DFT-r2SCAN gives the recoil ejection of TiO from the surface of initially bare TiN(100), then modified (N replaced by O: 1.4 per nm²) (kick along the outward normal to the group TiO as a whole with ligands that it shared with its neighbours, which has 4 Ti-N and 4 O-Ti bonds to the surface and whose Ti lies 0.20 Å below the highest atom, 0.71 nm² cell at 0 K) a mean partial charge from Bader analysis on the titanium attached to it before momentum transfer of 1.76 e.